Computed values

According to r²SCAN+rVV10//rev-vdW-DF2, the reaction Ni(cyclo[CCHCHCHCH])(CH2CHCH2)* → Ni(CH2CHCH2)* + cyclo[CCHCHCHCH]* on Ni/Si-terminated NiSi(010) (axes b < a < c) (remark: the same calculation in rev-vdW-DF2 missed its lab check; an adsorbate's ring lies on the surface, and has nearly left its metal) has an activation energy (Ea) relative to the adsorbed reactant state of 0.38 eV.
According to RPBE//rev-vdW-DF2, surface reaction Al(CH₃)₃* → Al(CH₃)₂* + CH₃* over Al-terminated D0_23-ZrAl₃(110) (remark: it probably has a faster way to split; further bonds break past the saddle) has an activation energy (Ea) relative to the adsorbed reactant state of 0.01 eV and a transition-state level on the energy profile, with the gas-phase reactant as zero of -0.35 eV.
According to optB88-vdW//rev-vdW-DF2, AlH(CH₃)₂Cl(ads) → Al(CH₃)₂Cl(ads) + H(ads) on RuAl(110) with mixed Al/Ru termination (remark: the same calculation in rev-vdW-DF2 missed its lab check; the saddle is mainly another motion than the bond's breaking; further bonds break past the saddle) has an activation energy (Ea) relative to the adsorbed reactant state of 0.02 eV.
At the RPBE//rev-vdW-DF2 level, Mo(CH₂CHCHCH₂)₃* → Mo(CH₂CHCHCH₂)₂(CH₂CHCCH₂)* + H* on Mo(110) precovered with 1.7 CH₂CHCHCH₂/nm² (cell cross-section 1.75 nm^2) shows an activation energy (Ea) relative to the adsorbed reactant state of 0.70 eV.
According to optB88-vdW//rev-vdW-DF2, the reaction Co(acac)2* → Co(CH3C(O)CHC(CH2)O)(acac)* + H* on Co/Si-terminated CoSi(100) precovered with 3.8 I per nm² (1.56 nm² cell, acac: acetylacetonate) (remark: the same calculation in rev-vdW-DF2 missed its lab check on clean surfaces' barriers; a pose with a barely broken bond is lower; an adsorbed state may be short-lived; the barrier may be too high, as the path starts above the reactants' lowest state; the search may have missed a lower arrangement of the layer) has an activation energy (Ea) relative to the adsorbed reactant state of 1.42 eV.
At the rev-vdW-DF2 level, the reaction SiCl2CH3* → SiClCH3* + Cl* on Si-terminated Mo5Si3(110) (remark: this method missed its lab check) shows an activation energy (Ea) relative to the adsorbed reactant state of 0.27 eV.
According to rev-vdW-DF2, CH₃CNCH(CH₂)CH₂* → CH₂CH(CH₂)N* + CH₃C* on Al-terminated NiAl(100) (remark: this method missed its lab check) has an activation energy (Ea) relative to the adsorbed reactant state of 0.60 eV.
According to r²SCAN+rVV10//rev-vdW-DF2, the reaction HCHO* → HCO* + H* on Ru(0001) precovered with 2.5 acac per nm² (1.59 nm² cell, acac: acetylacetonate) (remark: the same calculation in rev-vdW-DF2 missed its lab check on clean surfaces' barriers) has an activation energy (Ea) relative to the adsorbed reactant state of 0.47 eV.
According to rev-vdW-DF2, SiCl₃OCH(CH₃)₂(ads) → SiCl₂OCH(CH₃)₂(ads) + Cl(ads) on Ti₅Si₃(0001) with mixed Si/Ti termination (remark: this method missed its lab check; the program warned about an electronic state; an earlier saddle may be higher; further bonds break past the saddle; the top lies below the separated reactants or products) has an activation energy (Ea) relative to the adsorbed reactant state of -0.03 eV and a transition-state level on the energy profile, with the gas-phase reactant as zero of -2.59 eV.
At the optB88-vdW//rev-vdW-DF2 level, the reaction SiH3N(CH3)2* → N(CH3)2* + SiH3* on Ni-terminated δ-Ni2Si(100) (axes b < a < c) precovered with 3.8 N(CH3)2 per nm² (cell cross-section 1.05 nm^2) (remark: the same calculation in rev-vdW-DF2 missed its lab check on clean surfaces' barriers; the surface itself rearranges; the layer rearranges into a higher form than its reference, and a lower one may exist; the barrier may be too high, as the path starts above the reactants' lowest state) shows an activation energy (Ea) relative to the adsorbed reactant state of 2.05 eV.
According to rev-vdW-DF2, the reaction Al(CH3)3* → Al(CH3)2* + CH3* on Al/Sc-terminated Al3Sc(111) precovered with 3.0 (Cp) per nm² (2.03 nm² cell) (remark: this method missed its lab check on clean surfaces' barriers; the surface itself rearranges; may include a further rebuilding of the surface) has an activation energy (Ea) relative to the adsorbed reactant state of 0.68 eV, a reverse activation barrier from the separately adsorbed products of 1.11 eV and a transition-state level on the energy profile, with the gas-phase reactant as zero of 0.13 eV.
According to rev-vdW-DF2, the reaction NH3* → NH2* + H* on Si/Ti-terminated C54-TiSi2(131) (axes a < b < c) (remark: this method missed its lab check) has an activation energy (Ea) relative to the adsorbed reactant state of 1.05 eV and a transition-state level on the energy profile, with the gas-phase reactant as zero of -0.41 eV.
At the rev-vdW-DF2 level, Si₂Cl₆* dissociation to SiCl₂SiCl₃* + Cl* on the (101̄2) face of Si-terminated TaSi₂ carrying 6.5 CH₃O per nm² (cell cross-section 1.53 nm^2) (remark: this method missed its lab check on clean surfaces' barriers; the surface itself rearranges; the barrier may be too low, as DFT didn't follow the whole path) shows an activation energy (Ea) relative to the adsorbed reactant state of 1.25 eV and a transition-state level on the energy profile, with the gas-phase reactant as zero of 0.86 eV.
At the RPBE//rev-vdW-DF2 level, the reaction SiFI2* → SiFI* + I* on Si-terminated ZrSi2(021) (axes c < a < b) shows an activation energy (Ea) relative to the adsorbed reactant state of 0.19 eV.
At the optB88-vdW//rev-vdW-DF2 level, the reaction Mo(N(CH3)2)4* → Mo(CH3NCH2)(N(CH3)2)3* + H* on Si-terminated tetragonal MoSi2(112) precovered with 4.8 CH3 per nm² (1.65 nm² cell) (remark: the same calculation in rev-vdW-DF2 missed its lab check on clean surfaces' barriers; the barrier may be too high, as the path starts above the reactants' lowest state) shows an activation energy (Ea) relative to the adsorbed reactant state of 2.05 eV and a transition-state level on the energy profile, with the gas-phase reactant as zero of 1.03 eV.
At the optB88-vdW//rev-vdW-DF2 level, Co(CO)₄* ⟶ Co(CO)₃* + CO* on Al/Co-terminated CoAl(110) with an H areal density of 4.4 atoms per nm² (cell cross-section 0.91 nm^2) (remark: the same calculation in rev-vdW-DF2 missed its lab check on clean surfaces' barriers; it may split as it lands) shows an activation energy (Ea) relative to the adsorbed reactant state of 0.05 eV.